Simulation summary

[rev-vdW-DF2] bond scission in (CH3)2NNH2* to give N(CH3)2* and NH2* on Mo(110) with a pre-existing PF3 adlayer of density 3.6 nm⁻², 1.12 nm² cell (remark: this method missed its lab check on clean surfaces' barriers): Ea from the adsorbed reactant = 0.44 eV, change in transition-state energy from the clean surface, with both energies relative to the gas = -0.34 eV
[optB88-vdW//rev-vdW-DF2] reaction Ru(cymene)(chd)* → Ru(cymene)* + chd* on Ru(0001) precovered with 5.7 CO per nm², 1.59 nm² cell, chd: 1,3-cyclohexadiene, cymene: p-cymene (remark: the same calculation in rev-vdW-DF2 missed its lab check on clean surfaces' barriers; the barrier may be too high, as the path starts above the reactants' lowest state; the path may rise further; only an estimate, as no saddle converged): Ea from the adsorbed reactant = 1.67 eV
[rev-vdW-DF2] N2H4* → 2 NH2* on NH-precovered Ir(211) (9.1 NH/nm²), 1.09 nm² cell (remark: this method missed its lab check on clean surfaces' barriers; the barrier may be too high, as the path starts above the reactants' lowest state; the saddle has no imaginary mode on a rigid slab; the layer rearranges into a higher form than its reference, and a lower one may exist; the barrier may be too low, as DFT didn't follow the whole path): Ea from the adsorbed reactant = 1.03 eV, change in transition-state energy from the clean surface, with both energies relative to the gas = 1.68 eV
[optB88-vdW//rev-vdW-DF2] the reaction CH3CH(CH3)OH* → CH3CH(CH2)OH* + H* on Rh(111) precovered with 1.3 hfac per nm², 1.57 nm² cell, hfac: hexafluoroacetylacetonate (remark: the same calculation in rev-vdW-DF2 missed its lab check on clean surfaces' barriers): Ea from the adsorbed reactant = 0.68 eV